r²SCAN predicts that the (110) surface of marcasite-type ruthenium diarsenide has a surface energy of 1.59 J/m^2.